Calculated properties

Task: estimate the r2SCAN meta-GGA result for an In atom (bonded to 4 O; 2.60 Å from the defect) at interstitial H (charge +1; as a hydroxyl; nearest metals In at 2.5 Å, In at 2.6 Å, In at 2.7 Å, Zn at 2.9 Å and Ga at 3.2 Å) in low-density non-crystalline InGaZnO4 (mass density 4.75 g/cm³) (remark: not checked against measurements; a learned potential made the glass; without the cell's charged background, about 0.2 eV higher per unit of positive charge; with the core hole its sign may differ).
Answer: initial-state contribution to the In 1s binding energy shift from the average over In atoms in the defect-free film 0.74 eV and In 1s binding energy shift without final-state effects, relative to the same atom in the absence of the defect 0.52 eV